Calculated properties

formula	space group	system	theory	remark	photon energy at which absorption reaches 1 per μm with spin-orbit coupling [eV]
LiMg$_{11}$HgAu$_{5}$Al$_{6}$O$_{24}$	P-1	gap: HSE06, wavelength: 589, thickness: 500	r2SCAN with spin-orbit coupling, by independent particles and with the shift to HSE06's gap, where absorption reaches 1 per μm	by direct transitions alone, 0.26 eV above the indirect gap	2.26
CaSnTe$_{2}$	C2/c	gap: HSE06, wavelength: 1064, thickness: 500	r2SCAN with spin-orbit coupling, by independent particles and with the shift to HSE06's gap, where absorption reaches 1 per μm	by direct transitions alone, 0.08 eV above the indirect gap	1.65
LaBiTc2O10	P1	gap: HSE06, wavelength: 589, thickness: 500	r2SCAN with spin-orbit coupling, by independent particles and with the shift to HSE06's gap, where absorption reaches 1 per μm	-	3.24
Rb2Te2	Pbam	gap: HSE06, wavelength: 589, thickness: 500	r2SCAN with spin-orbit coupling, by independent particles and with the shift to HSE06's gap, where absorption reaches 1 per μm	by direct transitions alone, 0.31 eV above the indirect gap	1.20